Computed values

Compound; Space group; System; Functional; Remark; Binding energy for single-C insertion [eV]
orthorhombic Pt2Cu; Pnma; carbon interstitial (C_i); r2SCAN; sensitive to the k-mesh; -2.03